Calculated properties

## Pt₅La in P6/mmm, point defect Vac_{Pt}⁰, Pt-rich chemical potential, lattice site 2c, frac. coords. [1/3, 2/3, 0]
r²SCAN results
defect formation energy: 1.06 eV

## α-MnSe in Fm-3m, (311) surface, ending in half a plane of Se over Mn
r²SCAN results
Δz of surface Se (positive away from the slab center): 0.22 Å

## PtCu₂Cl₆ in R3̄
r²SCAN+rVV10 results
cohesive energy including spin-orbit coupling: 3.11 eV/atom

## Al₂Cs₃Sb₃ in P2₁/m, point defect Gd_{Cs}, lattice site 2e (0.96, 0.25, 0.6), growth environment where the defect forms most readily
r²SCAN+rVV10 with HSE06 band edges results
defect formation energy E^f for a mid-gap Fermi level: 1.65 eV